Calculations on Fe4La3O12Y [Im-3m] (lattice parameters set to La3YAl4O12 values) with DFT-LDA yield a theoretical E_gap of 0.00 eV.

Calculations on Hg3Sb [Pmmm] (at a pressure of 8 GPa) with PBE+D3(BJ) yield a theoretical E_gap of 0.00 eV.

Calculations on ordered Sc0.25Ga0.25Al0.5N [Pm] (+1.6% biaxial strain in (001), no Poisson relaxation) with mBJ yield a theoretical E_gap of 4.03 eV.

Calculations on ordered WSnS3.5Se0.5 [Pm] with PBE+D3(BJ) yield a theoretical E_gap of 0.00 eV.